We ran a mean-field microkinetic model on r2SCAN+rVV10//rev-vdW-DF2 (worse than guessing on published processes) on iridium thermal ALD on the Ir(111) surface by alternating Ir(CH2CHCH2)3 and H2O2 pulses (doses: 10 Pa for 2 s then 100 Pa for 10 s, with 5 s purges) (remark: this model missed its lab check; the precursor already loosens a ligand as it lands; the model has no sink for the precursor's carbon, so any that stays limits growth; self-limited growth) and found that its net per-cycle Ir growth at 200 °C is 2.3 atoms/nm² and its net per-cycle Ir growth at 300 °C is 3.4 atoms/nm². When thermally activated ALD of IrSi using IrCl(CO)3/SiH4/H2 cycles on IrSi(011) terminated by silicon (cell edges b < a < c) (doses: 10 Pa for 2 s then 100 Pa for 10 s then 100 Pa for 10 s, with 5 s purges) is calculated with a mean-field microkinetic model on optB88-vdW//rev-vdW-DF2 (worse than guessing on published processes) (remark: this model missed its lab check; growth from the precursor alone may be false; the model has no sink for the precursor's carbon, so any that stays limits growth; some by-products' volatility is assumed; self-limited growth, off the film's composition), the net per-cycle Ir growth at 300 °C is 8.3 atoms/nm² and the net per-cycle Si growth at 300 °C is 14 atoms/nm².